| Compound | Space group | System | experiment | Functional | Remark | Result |
|---|---|---|---|---|---|---|
| Fe13Ge3 | Pm-3m | -3% uniaxial strain along [111] | - | DFT (PBEsol) | - | N(E) within ~0.4 eV of E_F 0.979 states/eV per atom; degree of spin polarisation around E_F 4.67 %; largest local spin magnetic moment μ_spin 2.447 μB; σ (uniaxial, tension positive) -12.32 GPa |
| SrAg2SnS3Se | P1 | - | - | HSE06 hybrid DFT | - | calculated E_g 1.11 eV |
| In3BP4 | Amm2 | - | - | DFT-LDA | doubtful: the gap is so narrow that the bands may be crossed or inverted | calculated E_g 0.11 eV |
| In3B2SbAs4 | Imm2 | -2.4% uniaxial strain along [100] | - | r2SCAN meta-GGA | doubtful | elastic strain energy 2.412 meV per atom |
| MgFePdPt | Pmma | Pmma order with 100% unlike pairs | - | r2SCAN meta-GGA | - | magnetic moment 0.93 Bohr magnetons per atom |
| CoAuAgSn2 | P3m1 | spins alternating (0001) planes | - | DFT (PBEsol) | - | N(E) within ~0.4 eV of E_F 0.449 states/eV per atom; largest local spin magnetic moment μ_spin 0.001 μB; energy relative to the ferromagnetically initialized state 6.11 meV per Co atom |
| cinnabar-type HgSe | P3221 | - | HgSe (F-43m): electron mass 0.03 m_e (density-of-states) | optB88-vdW | - | electron band mass 0.58 m_e |
| La3CuZrS7 | P63 | +1.2% biaxial strain in the (10-10) plane | - | HISS | - | calculated smallest valence-to-conduction band gap at the same k-point 3.261 eV; hole conductivity effective mass (directional harmonic mean) 1.223 m_e |
| ordered Si0.3Ge0.7 | I-4m2 | +1.6% uniaxial strain along [100] | - | r2SCAN meta-GGA | - | calculated smallest valence-to-conduction band gap at the same k-point 0.410 eV |
| Mn3Co3Ni2 | Immm | +1% biaxial strain in the (100) plane | - | DFT (PBEsol) | - | N(E) within ~0.2 eV of E_F 1.105 states/eV per atom; degree of spin polarisation around E_F 29.56 %; largest local spin magnetic moment μ_spin 2.692 μB; elastic strain energy 0.739 meV per atom; direction-averaged in-plane stress σ_ip (positive for tension) 1.071 GPa |
| SrCaO2 | P-3m1 | P-3m1 order with 25% unlike pairs | - | rigid-ion Morse (force field) | - | volume per atom 15.3 Å^3/atom |
| Nb3Au2 | I4/mmm | - | - | DFT-LDA | doubtful: it includes the strain energy of another functional's geometry | formation energy from the elements -0.17 eV atom⁻¹ |
| Ta4MoSe10 | Cm | - | - | BEEF-vdW | - | volume per atom 23.6 Å^3/atom |
| WHfTe4 | Cm | on the lattice of WVTe4 | - | HSE03 | - | calculated E_g 0.00 eV |
| ZrAgF6 | Fm-3m | - | - | DFT (PBEsol) | - | volume per atom 18.4 Å^3/atom |
| Li3AsSSe3 | Cc | - | - | mBEEF | doubtful: it includes the strain energy of another functional's geometry | formation energy from the elements -0.67 eV atom⁻¹ |